DFT results

ordered Hf<sub>0.5</sub>Zr<sub>0.5</sub>O<sub>2</sub> in Pc, W at the Hf position neighboring a vacant Hf site, polar orthorhombic phase, Hf and Zr in alternate (001) planes, charge -3, spin 1/2, about C1 symmetry, nucleus: Zr with 7 O at 2.03 to 2.26 Å, 3.42 Å from the atom with the most spin by DD-PBE0 on HSE06 geometries (remark: hardly checked against measurements for such a metal; the isotropic part lacks core polarization) → axial hyperfine parameter b of ⁹¹Zr (defined by A∥ = a + 2b) -0.68 MHz
monoclinic ZrO<sub>2</sub> in P2<sub>1</sub>/c, Si at the Zr position neighboring Si at the Zr position, charge -1, spin 1/2, about C1 symmetry, nucleus: Zr with 7 O at 2.07 to 2.26 Å, 3.37 Å from the atom with the most spin by DD-PBE0 on HSE06 geometries (remark: hardly checked against measurements for such a metal; this charge is never the stable one; the orbital term is left out, and may be large; the isotropic part lacks core polarization) → axial hyperfine parameter b of ⁹¹Zr (defined by A∥ = a + 2b) -5.00 MHz